Calculated properties

With PBE0-D3(BJ)//ωB97X-D3(BJ), we obtain for the product complex (PC) for the abstraction TaCl5(g) + SiCl3(g) → TaCl4(g) + SiCl4(g) (multiplicity = 2) (remark: not checked against measurements; strong spin-orbit coupling is left out) an enthalpy at 298 K relative to the separated reactants of -81.6 kJ/mol.

With PBE0-D3(BJ)//ωB97X-D3(BJ), we obtain for O-atom loss on electron ionization of gaseous HfOF (products: HfF⁺ + O + 2 e⁻) (remark: not checked against measurements) a thermochemical threshold energy at 0 K of 14.41 eV.

With r2SCAN+rVV10, we obtain for the reaction N-H* + MoO2Cl2 → N-MoO2Cl* + HCl at a full inhibitor layer of phenol (bound by phenol → C6H5O* + H*; 1.7 per nm²) on amorphous Si3N4 with 4.3 NH2 and 4.3 NH per nm² (1.16 nm² cell) (remark: one patch of a glass that a learned potential made; the slab has a lower form) a Bader charge of the reacting N atom at the transition state of -1.64 e, a Bader charge of the reacting H atom at the transition state of 0.43 e, a Bader charge of the reacting Mo atom at the transition state of 2.50 e and a Bader charge of the reacting Cl atom at the transition state of -0.57 e.

With RPBE, we obtain for an N3≡Al• dangling bond near the Si3N4/polar Al0.25Ga0.75N interfaces (0.7 Å into the Al0.25Ga0.75N from interface 1, the metal face, (0001), of Al0.25Ga0.75N against Si3N4, total charge 0, reaction: Al-H + H′2 → Al-H′ + HH′) (remark: one path at one site in one model; more than one step, with one saddle converged; not checked against measurements) an energy of the transition state relative to the neutral passivated site alone and H2 in the gas of 2.13 eV.

Calculations on CHCHC* dissociation to C2H2* + C* over the Si-terminated C54-TiSi2(111) slab with harmonic transition-state theory on rev-vdW-DF2 (remark: this method missed its lab check on barriers; the surface itself rearranges; the saddle has no imaginary mode on a rigid slab) yield a log10 of the backward rate constant in s⁻¹ (300 °C, per site at unit coverages) of 2.5.

With r2SCAN with semicore states, we obtain for an O atom (bonded to 2 In, 1 Ga and 1 Zn at 1.88 to 2.19 Å) in amorphous InGaZnO4 (a-InGaZnO4) (quenched sample no. 2, free of defects) (remark: such values missed their lab check; a learned potential made the glass) a quadrupole coupling C_Q of ¹⁷O of 2.47 MHz.

With LAK on r2SCAN geometries, we obtain for an O atom (bonded to 1 In, 1 Ga and 2 Zn at 1.97 to 2.20 Å) in amorphous 2:2:1 indium-gallium-zinc oxide (quenched sample no. 4, free of defects) (remark: such values missed their lab check; a learned potential made the glass) a quadrupole coupling C_Q of ¹⁷O of 1.67 MHz.

Calculations on a C atom (in C5H2F6O2; bonded to 3 F and C; one of 2 alike) of reacted hexafluoroacetylacetone (enol) (turned into C6H5F6O2 (with CH3 from the slab, on Si)) on a-SiO2 (4.1 Si-CH3/nm²) (0.69 nm⁻² coverage) with HSE06 ΔSCF on r2SCAN+rVV10 geometries (remark: its lab check passed, but had no case like this; one small patch, and a learned potential made the glass; other products may be lower) yield a core-level C 1s binding energy (from the vacuum level of the adsorbate-free surface, calibrated to one measured line) of 297.65 eV.

Calculations on O2_N defect in free-standing single-layer h-BN with r2SCAN+rVV10 (remark: such values missed their lab check) yield a transition level above valence band (+1/0) of -0.25 eV, a transition level relative to the vacuum level (+1/0) of -6.29 eV, a transition level above valence band (0/-1) of 1.82 eV and a transition level relative to the vacuum level (0/-1) of -4.22 eV.

With RPBE//r2SCAN+rVV10, we obtain for the reaction Zn* + 2 HCl(g) + PMe3(g) → Zn vacancy holding 2 H + ZnCl2(PMe3)(g) at a top Zn atom (originally bonded to 3 O) on bare wz-ZnO(10-10) (lateral cell area of 1.34 nm²) (remark: not checked against measurements) an overall reaction energy per atom removed of -2.34 eV.

Calculations on the jump of one host Si atom into a neighboring Si vacancy in ZrSi (space group Cmcm) (3.77 Å jump with fractional vector -1, 0, 0) with GGA-PBEsol (remark: not checked against measurements) yield an energy barrier of 3.85 eV.

Calculations on an O atom (bonded to 2 In and 1 Ga; to 2 In, 1 Ga and 1 Zn without the defect; 2.23 Å from the defect) at an O vacancy holding two H (charge 0; as two H on metals; the missing O was bonded to 2 In, 1 Ga and 1 Zn; nearest metals Zn at 1.9 Å, In at 2.2 Å, Ga at 2.3 Å, In at 2.6 Å and Zn at 3.1 Å) in amorphous In-Ga-Zn oxide (In:Ga:Zn = 2:1:2) with LAK on r2SCAN geometries (remark: such values missed their lab check; a learned potential made the glass; includes a lasting rearrangement of the glass) yield a quadrupole coupling C_Q of ¹⁷O of 4.75 MHz.